Calculated properties

Task: estimate the r²SCAN+rVV10 result for C18H22I2N2O7 (C2).
Answer: electron DOS mass m<sub>de</sub> 6.6 m₀, effective conduction band density of states (300 K) 4.3e+20 per cm³, splitting between the lowest and second-lowest conduction bands 0.05 eV, valence-band hole effective mass 10 m₀, hole DOS effective mass 11 m₀ and effective valence band density of states (300 K) 9.8e+20 per cm³

Q: What does r²SCAN give for LuZn<sub>3</sub>P<sub>3</sub> (P6<sub>3</sub>/mmc)?
A: The electron DOS mass m<sub>de</sub> is 3.3 m₀, the effective conduction band density of states (300 K) is 1.5e+20 per cm³, the splitting between the lowest and second-lowest conduction bands is 0.00 eV, the valence-band hole effective mass is 0.43 m₀, the hole DOS effective mass is 0.72 m₀ and the effective valence band density of states (300 K) is 1.5e+19 per cm³.

Q: What does r²SCAN give for dibarium germanate (Ba<sub>2</sub>GeO<sub>4</sub>) (Pnma)?
A: The electron DOS mass m<sub>de</sub> is 0.53 m₀, the effective conduction band density of states (300 K) is 9.8e+18 per cm³, the splitting between the lowest and second-lowest conduction bands is 0.56 eV, the valence-band hole effective mass is 2.0 m₀, the hole DOS effective mass is 2.3 m₀ and the effective valence band density of states (300 K) is 9e+19 per cm³.

Task: estimate the r²SCAN+rVV10 result for CdAu2I4 (I-4).
Answer: electron DOS mass m<sub>de</sub> 0.19 m₀, effective conduction band density of states (300 K) 2e+18 per cm³, splitting between the lowest and second-lowest conduction bands 1.65 eV, valence-band hole effective mass 1.0 m₀, hole DOS effective mass 2.2 m₀ and effective valence band density of states (300 K) 8.1e+19 per cm³

Q: What does r²SCAN give for Ag<sub>2</sub>InAsS<sub>4</sub> (P1)?
A: The electron DOS mass m<sub>de</sub> is 1.3 m₀, the effective conduction band density of states (300 K) is 3.7e+19 per cm³, the splitting between the lowest and second-lowest conduction bands is 0.64 eV, the valence-band hole effective mass is 1.0 m₀, the hole DOS effective mass is 2.0 m₀ and the effective valence band density of states (300 K) is 7.2e+19 per cm³.

Task: estimate the r²SCAN result for Na<sub>2</sub>S<sub>2</sub>O<sub>5</sub> (P2<sub>1</sub>/c).
Answer: electron DOS mass m<sub>de</sub> 2.8 m₀, effective conduction band density of states (300 K) 1.2e+20 per cm³, splitting between the lowest and second-lowest conduction bands 0.00 eV, valence-band hole effective mass 47 m₀, hole DOS effective mass 22 m₀ and effective valence band density of states (300 K) 2.6e+21 per cm³

Q: What does r²SCAN give for RbCuCdF<sub>6</sub> (Imma)?
A: The electron DOS mass m<sub>de</sub> is 8.0 m₀, the effective conduction band density of states (300 K) is 5.7e+20 per cm³, the splitting between the lowest CB and the next like-spin CB is 0.44 eV, the valence-band hole effective mass is 5.2 m₀, the hole DOS effective mass is 7.4 m₀ and the effective valence band density of states (300 K) is 5.1e+20 per cm³.

Task: estimate the r²SCAN+rVV10 result for RbTlRuBr<sub>6</sub> (P312).
Answer: electron DOS mass m<sub>de</sub> 2.2 m₀, effective conduction band density of states (300 K) 8.5e+19 per cm³, splitting between the lowest and second-lowest conduction bands 1.42 eV, valence-band hole effective mass 5.8 m₀, hole DOS effective mass 12 m₀ and effective valence band density of states (300 K) 9.9e+20 per cm³

Q: What does r²SCAN give for HoLu2N3 (P-3m1)?
A: The electron DOS mass m<sub>de</sub> is 0.54 m₀, the effective conduction band density of states (300 K) is 9.9e+18 per cm³, the splitting between the lowest and second-lowest conduction bands is 3.68 eV, the valence-band hole effective mass is 0.46 m₀, the hole DOS effective mass is 1.1 m₀ and the effective valence band density of states (300 K) is 2.8e+19 per cm³.

Q: What does r²SCAN give for strontium digermanide (SrGe<sub>2</sub>) (Pnma)?
A: The electron DOS mass m<sub>de</sub> is 1.3 m₀, the effective conduction band density of states (300 K) is 3.9e+19 per cm³, the splitting between the lowest and second-lowest conduction bands is 0.00 eV, the valence-band hole effective mass is 0.32 m₀, the hole DOS effective mass is 0.58 m₀ and the effective valence band density of states (300 K) is 1.1e+19 per cm³.

Q: What does r²SCAN+U give for Fe<sub>2</sub>O(BO<sub>3</sub>) warwickite (P2<sub>1</sub>/c)?
A: The electron DOS mass m<sub>de</sub> is 38 m₀, the effective conduction band density of states (300 K) is 6e+21 per cm³, the splitting between the lowest CB and the next like-spin CB is 0.00 eV, the hole DOS effective mass is 24 m₀, the effective valence band density of states (300 K) is 2.9e+21 per cm³ and the valence-band separation E<sub>v1</sub> − E<sub>v2</sub> within the VBM spin channel is 0.00 eV.

Q: What does r²SCAN+rVV10 give for AuOsBr<sub>6</sub> (C2/m)?
A: The electron DOS mass m<sub>de</sub> is 5.3 m₀, the effective conduction band density of states (300 K) is 3e+20 per cm³, the splitting between the lowest CB and the next like-spin CB is 0.00 eV, the valence-band hole effective mass is 2.4 m₀, the hole DOS effective mass is 3.6 m₀ and the effective valence band density of states (300 K) is 1.7e+20 per cm³.